We ran SevenNet-0 (machine-learned potential) on Be3HgS4 (P3m1) and found that its formation enthalpy is -0.7 eV/atom.
We ran DFT (LDA) on ordered Hg0.5Zn0.5Se0.5Te0.5 (R3m) and found that its formation enthalpy is -0.3 eV/atom.
When AlAg (R-3m) (starting from the R-3m structure) is calculated with DFT-r2SCAN, the formation enthalpy is 0.0 eV/atom.
When MoPt2-type Ni2V is calculated with vdW-DF (remark: doubtful: it includes the strain energy of another functional's geometry), the formation enthalpy is -0.2 eV/atom.
We ran revPBE on BiGa2I (P-6m2) (remark: doubtful: it includes the strain energy of another functional's geometry) and found that its formation enthalpy is 0.0 eV/atom.
We ran SevenNet-l3i5 (machine-learned potential) on ordered Sn0.25Si0.75O2 (Imm2) and found that its formation enthalpy is -2.2 eV/atom.
When ordered W0.25Mo0.75Te2 (Imm2) is calculated with PET-OMat-S (machine-learned potential) (remark: doubtful: it includes the strain energy of another functional's geometry), the formation enthalpy is -0.2 eV/atom.
We ran DFT (LDA) on SnSeTe (P63mc) (remark: doubtful: it includes the strain energy of another functional's geometry) and found that its formation enthalpy is -0.1 eV/atom.